DFT results

r2SCAN+rVV10 gives C₅H₃CoN₈NaO₂ (space group C2/c, #15) a Co 3d electron count per atom (filled states) of 7.3, an occupied Co 3d band center relative to the valence band maximum of -2.05 eV, a C 2p electron count per atom (filled states) of 2.2, an occupied C 2p band center relative to the valence band maximum of -6.20 eV, an O 2p electron count per atom (filled states) of 4.8 and an occupied O 2p band center relative to the valence band maximum of -4.48 eV. DFT-r2SCAN predicts that La₂RhSn₄ (space group Amm2, #38) has a La 5d electron count per atom (filled states) of 2.2, a mean energy of the filled lanthanum 5d states measured from the Fermi level of -2.03 eV, a La 4f electron count per atom (filled states) of 0.1, a mean energy of the filled lanthanum 4f states measured from the Fermi level of -1.34 eV, a Rh 4d electron count per atom (filled states) of 8.5 and a mean energy of the filled rhodium 4d states measured from the Fermi level of -2.50 eV. r2SCAN+U predicts that Rb₇DyFe₆O₂(PO₄)₈ (space group P-1, #2) has a P 3p electron count per atom (filled states) of 1.0, an occupied P 3p band center relative to the valence band maximum of -5.25 eV, an O 2p electron count per atom (filled states) of 5.1 and an occupied O 2p band center relative to the valence band maximum of -2.97 eV. DFT-r2SCAN predicts that V₆IrPt (space group Pm-3, #200) has a V 3d electron count per atom (filled states) of 4.0, a mean energy of the filled vanadium 3d states measured from the Fermi level of -2.00 eV, an Ir 5d electron count per atom (filled states) of 7.8, a mean energy of the filled iridium 5d states measured from the Fermi level of -4.11 eV, a Pt 5d electron count per atom (filled states) of 8.7 and a mean energy of the filled platinum 5d states measured from the Fermi level of -5.04 eV. DFT-r2SCAN predicts that Ca₄AgBi (space group C2/c, #15) has an Ag 4d electron count per atom (filled states) of 9.9, a mean energy of the filled silver 4d states measured from the Fermi level of -5.10 eV, a Bi 6s electron count per atom (filled states) of 1.9, a mean energy of the filled bismuth 6s states measured from the Fermi level of -11.12 eV, a Bi 6p electron count per atom (filled states) of 4.9 and a mean energy of the filled bismuth 6p states measured from the Fermi level of -2.61 eV. r2SCAN+rVV10 predicts that Rb₄Ag₃Cl₁₀ (space group I4/mmm, #139) has a Rb 4p electron count per atom (filled states) of 6.0, a mean energy of the filled rubidium 4p states measured from the Fermi level of -9.52 eV, an Ag 4d electron count per atom (filled states) of 9.5, a mean energy of the filled silver 4d states measured from the Fermi level of -3.62 eV, a Cl 3p electron count per atom (filled states) of 5.6 and a mean energy of the filled chlorine 3p states measured from the Fermi level of -2.32 eV. DFT-r2SCAN predicts that Lu2Ru2O7 (space group Fd-3m) has an O 2p electron count per atom (filled states) of 4.9 and an occupied O 2p band center relative to the valence band maximum of -4.40 eV. DFT-r2SCAN predicts that CaRh₆SiAs₃ (space group P-6m2, #187) has a Rh 4d electron count per atom (filled states) of 8.3, a mean energy of the filled rhodium 4d states measured from the Fermi level of -2.98 eV, a Si 3p electron count per atom (filled states) of 2.7, a mean energy of the filled silicon 3p states measured from the Fermi level of -4.81 eV, an As 4s electron count per atom (filled states) of 1.6 and a mean energy of the filled arsenic 4s states measured from the Fermi level of -12.28 eV. DFT-r2SCAN gives W₅Mo₄ (space group C2/m, #12) a W 5d electron count per atom (filled states) of 4.9, a mean energy of the filled tungsten 5d states measured from the Fermi level of -3.17 eV, a Mo 4d electron count per atom (filled states) of 5.2 and a mean energy of the filled molybdenum 4d states measured from the Fermi level of -3.10 eV. r2SCAN+rVV10 predicts that C11H10N4 (space group P-1) has a C 2p electron count per atom (filled states) of 2.7, an occupied C 2p band center relative to the valence band maximum of -5.12 eV, a H 1s electron count per atom (filled states) of 0.7, an occupied H 1s band center relative to the valence band maximum of -6.18 eV, a N 2p electron count per atom (filled states) of 3.2 and an occupied N 2p band center relative to the valence band maximum of -5.16 eV. DFT-r2SCAN gives BaAg₂S₂ (space group P-3m1, #164) an Ag 4d electron count per atom (filled states) of 9.9, an occupied Ag 4d band center relative to the valence band maximum of -3.24 eV, a Ba 5p electron count per atom (filled states) of 6.0, an occupied Ba 5p band center relative to the valence band maximum of -12.42 eV, a S 3p electron count per atom (filled states) of 5.2 and an occupied S 3p band center relative to the valence band maximum of -2.41 eV. r2SCAN+rVV10 predicts that Rb₃Ce₃MgSe₈ (space group R-3m, #166) has a Rb 4p electron count per atom (filled states) of 6.0, a mean energy of the filled rubidium 4p states measured from the Fermi level of -11.11 eV, a Ce 5d electron count per atom (filled states) of 2.0, a Ce 4f electron count per atom (filled states) of 1.0, a mean energy of the filled cerium 4f states measured from the Fermi level of -0.99 eV and a Se 4p electron count per atom (filled states) of 4.8. DFT-r2SCAN gives Sr2Rh3Sb2 (space group C2/m) a Rh 4d electron count per atom (filled states) of 8.7, a mean energy of the filled rhodium 4d states measured from the Fermi level of -2.01 eV, a Sb 5s electron count per atom (filled states) of 1.6, a mean energy of the filled antimony 5s states measured from the Fermi level of -10.06 eV, a Sb 5p electron count per atom (filled states) of 3.7 and a mean energy of the filled antimony 5p states measured from the Fermi level of -3.56 eV. r2SCAN+rVV10 gives Rb₂YInCl₆ (space group P2₁/c, #14) a Cl 3p electron count per atom (filled states) of 5.6 and an occupied Cl 3p band center relative to the valence band maximum of -2.55 eV. r2SCAN+U+rVV10 gives CrVO₂Br₂ (space group Pmm2, #25) a Cr 3d electron count per atom (filled states) of 4.2, an occupied Cr 3d band center relative to the valence band maximum of -2.94 eV, a V 3d electron count per atom (filled states) of 3.2, an occupied V 3d band center relative to the valence band maximum of -2.31 eV, an O 2p electron count per atom (filled states) of 5.0 and an occupied O 2p band center relative to the valence band maximum of -4.58 eV. r2SCAN+rVV10 predicts that Sr5SnSe6 (space group C2/m) has a Sn 5s electron count per atom (filled states) of 1.9, an occupied Sn 5s band center relative to the valence band maximum of -5.07 eV, a Sn 5p electron count per atom (filled states) of 1.7, a Se 4p electron count per atom (filled states) of 5.3 and an occupied Se 4p band center relative to the valence band maximum of -1.72 eV. r2SCAN+rVV10 gives Ba6Au2NS (space group P21/c) a Ba 5p electron count per atom (filled states) of 6.0, a mean energy of the filled barium 5p states measured from the Fermi level of -14.04 eV, an Au 5d electron count per atom (filled states) of 9.8, a mean energy of the filled gold 5d states measured from the Fermi level of -4.50 eV, a N 2p electron count per atom (filled states) of 4.8 and a mean energy of the filled nitrogen 2p states measured from the Fermi level of -1.66 eV. DFT-r2SCAN predicts that Sc₂MgIn (space group Pmmm, #47) has a Sc 3d electron count per atom (filled states) of 2.0, a mean energy of the filled scandium 3d states measured from the Fermi level of -1.04 eV, an In 5s electron count per atom (filled states) of 1.3, a mean energy of the filled indium 5s states measured from the Fermi level of -5.70 eV, an In 5p electron count per atom (filled states) of 2.8 and a mean energy of the filled indium 5p states measured from the Fermi level of -2.15 eV. DFT-r2SCAN predicts that Zn₈Si (space group I4/mmm, #139) has a Zn 3d electron count per atom (filled states) of 10, a mean energy of the filled zinc 3d states measured from the Fermi level of -7.98 eV, a Si 3p electron count per atom (filled states) of 3.9 and a mean energy of the filled silicon 3p states measured from the Fermi level of -4.23 eV. DFT-r2SCAN gives BaPd(IO₃)₄ (space group P1, #1) a Ba 5p electron count per atom (filled states) of 5.9, an occupied Ba 5p band center relative to the valence band maximum of -10.81 eV, a Pd 4d electron count per atom (filled states) of 8.5, an occupied Pd 4d band center relative to the valence band maximum of -1.20 eV, an I 5p electron count per atom (filled states) of 2.2 and an occupied I 5p band center relative to the valence band maximum of -5.66 eV. DFT-r2SCAN predicts that Zr₃C₂ (space group R-3m, #166) has a Zr 4d electron count per atom (filled states) of 2.8, a C 2p electron count per atom (filled states) of 3.3 and a mean energy of the filled carbon 2p states measured from the Fermi level of -3.21 eV. DFT-r2SCAN gives IrTe2 (space group Pa-3) an Ir 5d electron count per atom (filled states) of 8.0, a mean energy of the filled iridium 5d states measured from the Fermi level of -3.52 eV, a Te 5s electron count per atom (filled states) of 1.8, a mean energy of the filled tellurium 5s states measured from the Fermi level of -12.68 eV, a Te 5p electron count per atom (filled states) of 4.0 and a mean energy of the filled tellurium 5p states measured from the Fermi level of -4.69 eV. DFT-r2SCAN predicts that BaCm2F8 (space group C2/m) has a F 2p electron count per atom (filled states) of 5.6 and an occupied F 2p band center relative to the valence band maximum of -3.47 eV. DFT-r2SCAN gives Ca₂LaGeN (space group P4/mmm, #123) a La 5d electron count per atom (filled states) of 2.0, a mean energy of the filled lanthanum 5d states measured from the Fermi level of -2.17 eV, a La 4f electron count per atom (filled states) of 0.2, a mean energy of the filled lanthanum 4f states measured from the Fermi level of -1.76 eV, a Ge 4s electron count per atom (filled states) of 1.6 and a mean energy of the filled germanium 4s states measured from the Fermi level of -7.60 eV. r2SCAN+U+rVV10 predicts that NiSb₂F₈·6H₂O (space group P2₁/c, #14) has a Ni 3d electron count per atom (filled states) of 8.2, an occupied Ni 3d band center relative to the valence band maximum of -1.69 eV, a Sb 5s electron count per atom (filled states) of 1.7, an occupied Sb 5s band center relative to the valence band maximum of -4.73 eV, a Sb 5p electron count per atom (filled states) of 1.2 and an occupied Sb 5p band center relative to the valence band maximum of -3.43 eV. DFT-r2SCAN predicts that ScAgGe (space group Pnma, #62) has a Ge 4p electron count per atom (filled states) of 3.5 and a mean energy of the filled germanium 4p states measured from the Fermi level of -2.97 eV. r2SCAN+rVV10 gives Rb₂LaYS₄ (space group P2/m, #10) a S 3p electron count per atom (filled states) of 4.9 and an occupied S 3p band center relative to the valence band maximum of -1.16 eV. DFT-r2SCAN gives LiBC₄N₄ (LiTCB) (space group P-43m, #215) a B 2p electron count per atom (filled states) of 2.3, an occupied B 2p band center relative to the valence band maximum of -4.37 eV, a C 2p electron count per atom (filled states) of 2.5, an occupied C 2p band center relative to the valence band maximum of -1.61 eV, a N 2p electron count per atom (filled states) of 3.5 and an occupied N 2p band center relative to the valence band maximum of -0.83 eV. DFT-r2SCAN predicts that Ac2TlIn (space group Fm-3m) has an Ac 6d electron count per atom (filled states) of 2.1, a mean energy of the filled actinium 6d states measured from the Fermi level of -2.07 eV, an Ac 5f electron count per atom (filled states) of 0.3, a mean energy of the filled actinium 5f states measured from the Fermi level of -2.13 eV, a Tl 6s electron count per atom (filled states) of 1.3 and a mean energy of the filled thallium 6s states measured from the Fermi level of -6.71 eV. DFT-r2SCAN gives AcTiTaO₆ (space group C2, #5) an Ac 6d electron count per atom (filled states) of 1.0, an occupied Ac 6d band center relative to the valence band maximum of -2.57 eV, an Ac 5f electron count per atom (filled states) of 0.4, an occupied Ac 5f band center relative to the valence band maximum of -1.92 eV, a Ti 3d electron count per atom (filled states) of 1.9 and an occupied Ti 3d band center relative to the valence band maximum of -2.83 eV. DFT-r2SCAN predicts that Sc₈CuAg₂ (space group C2/m, #12) has a Sc 3d electron count per atom (filled states) of 1.9, a mean energy of the filled scandium 3d states measured from the Fermi level of -1.09 eV, a Cu 3d electron count per atom (filled states) of 9.7, a mean energy of the filled copper 3d states measured from the Fermi level of -3.32 eV, an Ag 4d electron count per atom (filled states) of 9.7 and a mean energy of the filled silver 4d states measured from the Fermi level of -5.45 eV. DFT-r2SCAN gives Zr₃MnGa₃Ge₂ (space group P-62m, #189) a Ga 4p electron count per atom (filled states) of 2.2, a mean energy of the filled gallium 4p states measured from the Fermi level of -4.16 eV, a Ge 4s electron count per atom (filled states) of 1.2, a mean energy of the filled germanium 4s states measured from the Fermi level of -9.76 eV, a Ge 4p electron count per atom (filled states) of 3.0 and a mean energy of the filled germanium 4p states measured from the Fermi level of -3.85 eV.